Simulation summary

## Cu in Fm-3m, substitutional Co-Cl pair (both on Cu sites), 108-site supercell
r²SCAN results
Co–Cl distance in the lowest-energy configuration found: 2.37 Å